a-SiO2 slab with 4.1 surface OH per nm², reaction O-H* + Hf(MeCp)2Me2 → O-Hf(MeCp)2Me* + CH4 (Hf(MeCp)2Me2 = dimethylbis(methylcyclopentadienyl)hafnium), 1.45 nm² supercell, gas pressure 10 Pa
functional: transition-state theory on HSE06-D3(BJ)//r²SCAN+rVV10
remark: r2SCAN+rVV10 missed its lab check on sticking probabilities; one patch of a glass that a learned potential made; the slab has a lower form
Arrhenius E_a of the reaction from the adsorbed state at 250 °C: 0.57 eV
common logarithm of the forward reaction rate coefficient (per second, from the adsorbed state) at 250 °C: 5.7
log10(k_rev/s⁻¹) at 250 °C: -10.5
log10 of the reaction probability per impingement at T = 250 °C: -1.1

β-Si3N4(0001) with 6.0 OH and 6.0 NH per nm², reaction O-H* + HfCl4 → O-HfCl3* + HCl at a full inhibitor layer of (dimethylamino)trimethylsilane (bound by SiMe3(NMe2) + H* → SiC3H9* + C2H7N; 2.0 per nm²), 1.50 nm² cell, gas at 10 Pa
functional: transition-state theory on HSE06-D3(BJ)//r²SCAN+rVV10
remark: not checked against measurements; from a constrained structure, not a true saddle; the slab has a lower form; with estimated vibrations
Arrhenius E_a of the reaction from the adsorbed state at 250 °C: 1.17 eV
common logarithm of the forward reaction rate coefficient (per second, from the adsorbed state) at 250 °C: 0.3
log10 of the reaction probability per impingement at T = 250 °C: -13.0